First-principles data

Ni$_3$WZn$_2$ (space group P4/mmm) | HSE06 | bulk modulus K: 185 GPa